- α-quartz GeO2 in P3221, (0001) surface, 5.7 Å film: SCAN electron affinity 5.9 eV
- α-lead monoxide in P4/nmm, No. 129, atomically thin sheet, 1 layer: DFT (PBEsol) electron affinity 2.0 eV
- yttrium scandium indium nitride Y2ScInN4 in R-3m, No. 166, (11-20) surface plane, 5.0 Å film: DFT (PBEsol) electron affinity 3.1 eV
- magnesium zinc oxide MgZnO2 in R3m, No. 160, (11-20) surface plane, 8.2 Å film: WC electron affinity 3.8 eV
- gallium aluminum phosphide GaAl2P3 in I-4m2, No. 119, (100) surface plane, 7.7 Å film: DFT (PBEsol) electron affinity 4.4 eV
- CdV2O6 (cadmium metavanadate) in C2/m, No. 12, (010) surface plane, 7.2 Å film: hybrid DFT (HSE06) electron affinity 4.2 eV
- GeSiO4 in C2, No. 5, (001) surface plane, 19.0 Å film: HSE06@PBE electron affinity 4.4 eV
- gallium aluminum nitride GaAlN2 in P4/mmm, No. 123, (110) surface plane, 8.3 Å film: rSCAN electron affinity 3.1 eV
- SnO2 (stannic oxide) in P3221, No. 154, (0001) surface plane, 12.5 Å film: DFT (PBE) electron affinity 5.5 eV [experiment: SnO2 (P42/mnm): electron affinity = 4.8 eV]
- rubidium bismuth oxide RbBiO2 in C2/c, No. 15, (001) surface plane, 12.6 Å film: r2SCAN+D3(BJ) electron affinity 2.2 eV
- C in Fd-3m, (110) surface, 5.0 Å film, hydrogen-capped: DFT (PBE) electron affinity 1.2 eV
- gallium antimonide-I, (110) surface plane, 6.5 Å film: hybrid DFT (HSE06) electron affinity 4.3 eV [experiment: electron affinity = 4.06 eV (single crystal, (110) face, photoelectric threshold minus gap)]